First-principles data

At the TASK level, Pd substituting for Mg in Mg2C (space group Fm-3m) (2.5% Pd) shows a total magnetic moment per cell of 1.992 μB and a maximum local spin moment of 0.415 μB.
According to DFT (PBEsol), Co_Ag in NaY2AgSe4 (space group #10) (1 out of 4) has a total magnetic moment per cell of 2 μB and a maximum local spin moment of 1.768 μB.
At the r2SCAN meta-GGA level, K8BC7 (space group #21) (close dopant pair) shows a total magnetic moment per cell of 2 μB, a maximum local spin moment of 0.299 μB and a pairwise interaction energy ΔE_int (positive = repulsive) of -0.869 eV.
At the PBEsol+SOC level, Cu_W in WO3 (space group #221) (1 out of 8) (remark: doubtful: the moment doesn't fit the electron count, so bands are partly filled on this k-mesh) shows a total magnetic moment per cell of 1.815 μB, a maximum local spin moment of 0.122 μB and a largest magnitude of the atomic orbital moment μL of 0.005 μB.
According to N12, Rb_i (q = 0) in Cs2RbAlCl6 (space group #225) (cell size N_atoms = 30) (remark: doubtful: the moment doesn't fit the electron count, so bands are partly filled on this k-mesh) has a total magnetic moment per cell of 0.781 μB and a maximum local spin moment of 0.204 μB.
At the rSCAN level, Fe_Ge in Sr2GeO4 (space group #14) (1 out of 4) shows a total magnetic moment per cell of 4 μB and a maximum local spin moment of 3.094 μB.
At the r2SCAN meta-GGA level, Mn_Sb in chalcostibite CuSbS2 (space group #62) (1 out of 8) shows a total magnetic moment per cell of 4 μB and a maximum local spin moment of 4.200 μB.
At the r²SCAN+D3(BJ)-ATM level, N substituting for O (3-fold site) in Zn2HfO4 (space group C2/m) (1 in 20) shows a total magnetic moment per cell of 1 μB and a maximum local spin moment of 0.632 μB.
According to r²SCAN+rVV10, Cr substituting for Ca in scheelite-type CaMoO4 (space group I41/a) (1 in 4) has a total magnetic moment per cell of 4 μB and a maximum local spin moment of 3.241 μB.
According to r2SCAN meta-GGA, Sn_Pt in L12 CoPt3 (1 out of 24) (remark: doubtful) has a total magnetic moment per cell of 23.55 μB.
At the DFT (PBEsol) level, P_O (next to 3 V) in CaV2O5 (space group #11) (1 out of 20) (remark: doubtful: it relaxed to a cell whose proportions differ from the given one's by over 8%) shows a total magnetic moment per cell of 1 μB and a maximum local spin moment of 0.669 μB.
According to r²SCAN+D3(BJ), Bi_Sn in Sr2SnI6 (space group #166) (1 out of 4) (remark: doubtful: the moment doesn't fit the electron count, so bands are partly filled on this k-mesh) has a total magnetic moment per cell of 0.778 μB and a maximum local spin moment of 0.365 μB.